crystal  space group  case  functional  energy of formation [eV]
VB2F8  C2/m  neutral F vacancy (site 1 of 3), 33-atom cell, from the pure elements  rVV10  6.0